compound	symmetry	case	method	remark	result
ZrHfO4	Pc, #7	Al-for-Zr substitution, -1 charge state, polar o-phase, Hf and Zr ordered on alternate (001) planes	DFT-r2SCAN	such values missed their lab check	initial-state O 1s core-level binding energy shift relative to the pristine crystal for an atom 2.8 Å from the defect center -0.74 eV; initial-state O 1s core-level binding energy shift relative to the pristine crystal for an atom 3.2 Å from the defect center -0.10 eV; initial-state O 1s core-level binding energy shift relative to the pristine crystal for an atom 3.6 Å from the defect center -0.10 eV
(2×1)-reconstructed Si(100) surface with each dimer capped by one NH2 and one H and all NH2 on the same side of the row	-	band of the Si-N stretch of NH2 bonded to Si (mixed with the motion of the slab's own bonds; 3 modes per cell) at the reacting site before the step N-H* + MoO2Cl2 → N-MoO2Cl* + HCl, cell covering 1.2 square nanometres	DFT-PBEsol	-	intensity-weighted band center in the harmonic approximation 797 cm⁻¹
H interstitial at the interface of coherently strained Si0.75Ge0.25 on Si(001)	-	1.3 Å on the Si side of interface 1, coordinated by 2 Si at charge +1 and by 1 Si at charge -1	DFT-HSE06	one site in one model	net spin magnetic moment in charge state 0 1 μ_B; shortest interatomic distance from the H atom to a bonded neighbour, Si, charge state 0 1.631 Å; intrinsic atomic orbital (IAO) partial charge of H in charge state 0 -0.11 e; Hirshfeld spin on the main spin-bearing atom, Si, q = 0 0.18 μ_B
cleavage of CHOH* into CH* and OH* on δ-Ni2Si(100) terminated by Ni (axis convention b < a < c)	-	-	rev-vdW-DF2	-	C-O bond length in the transition state (breaking bond) 2.01 Å; rigid-slab imaginary frequency at the first-order saddle point, given as a positive number 301 cm⁻¹; Bader charge on the adsorbate in the transition state (net) -0.99 e; ΔZPE‡ (forward) -0.08 eV
HfCl4 adsorbed on bare Cu(100)	-	coverage 0.99 per nm², intact	RPA@PBEsol//r2SCAN+rVV10	not checked against measurements	ΔE_ads (negative means binding) -1.15 eV
Ge–Si oxidation by HO2⁻(aq) in SiGe modeled as the Ge(GeH3)2(OH)-SiH3 cluster	-	with 3 extra water molecules treated explicitly, 1 mol L⁻¹ etchant, oxidation via a multistep mechanism	B3LYP-D4/C-PCM	this method missed its lab check; a lower path may exist; ωB97M-V's barriers for Ge and SiGe are far above those from measured etch rates	free-energy increase ΔG at 25 °C between the two states identified by ωB97M-V as setting the barrier 30.2 kJ mol⁻¹
amorphous SiO2 with 4.1 OH per nm²	-	reaction O-H* + hexyne → O-(hexyne·H)* (hexyne = 3-hexyne), 1.45 nm² cell	rev-vdW-DF2//r2SCAN+rVV10	r2SCAN+rVV10 missed its lab check on barriers; one patch of a glass that a learned potential made; the slab has a lower form	activation energy from the adsorbed state 1.46 eV; transition-state energy relative to the separated reactants 0.64 eV
coincidence interface of Mo(110) with N-terminated TiN(111)	-	near-coincidence 14:13 cell, rotated through 0.8°, TiN layer under 0.2% and -2.7% in-plane strain	DFT-r2SCAN	an idealized interface	lowest formation energy of an interfacial Mo vacancy (against bulk Mo) 1.33 eV; lowest formation energy of an interfacial Mo interstitial (against bulk Mo) 3.10 eV
amorphous InGaZnO4	-	O atom (of a hydroxyl; neighbours Zn at 1.91 Å (which has 3 O), In at 2.11 Å (6 O), Zn at 2.40 Å (5 O); H at 0.998 Å; 1.0 Å from the defect) at interstitial H (charge -1; as a hydroxyl; nearest metals Zn at 2.2 Å, Zn at 2.4 Å, In at 2.8 Å, Ga at 2.9 Å and Zn at 3.1 Å)	DFT-r2SCAN	not checked against measurements; a learned potential made the glass; metals trap two of the electrons, and in HSE06 such forms are almost never as stable as charge +1; includes a lasting rearrangement of the glass; without the cell's charged background, about 0.2 eV higher per unit of positive charge; with the core hole its sign may differ	initial-state O 1s core-level binding energy shift relative to the O average in the defect-free film 0.23 eV; initial-state oxygen 1s core-electron binding energy minus that of the same atom without the defect 1.25 eV
amorphous In-Ga-Zn oxide (In:Ga:Zn = 5:1:3)	-	In atom (bonded to 5 O; 3.57 Å from the defect) at an O vacancy (charge 0; the missing O was bonded to 3 In and 1 Zn; nearest metals In at 1.7 Å, In at 1.8 Å, In at 2.7 Å, Zn at 2.7 Å and In at 3.6 Å)	HSE06 on r2SCAN geometries	such values missed their lab check, which had only other elements; a learned potential made the glass	¹¹⁵In C_Q -306 MHz
adsorbate-free W(100)	-	one impact of a neutral 15 eV He atom, incident along the normal, on a line that passes 1.45 Å from W at the top and 1.70 Å from W at the top, slab at 0 K	r2SCAN molecular dynamics	one trajectory, not a mean	maximum He penetration depth (measured from the highest target atom, negative above it) 0.54 Å; projectile–W distance of closest approach 1.20 Å; max. recoil KE of any W slab atom 1.18 eV
gaseous YOCl	-	name: chlorooxoyttrium	binary-encounter-Bethe (BEB) theory on Hartree-Fock orbitals with an ωB97M-V threshold	not checked against measurements; Hartree-Fock's electronic state may differ from DFT's	maximum total electron ionization cross section σ_max 9.81 Å²; position of the maximum in the electron ionisation cross-section 72 eV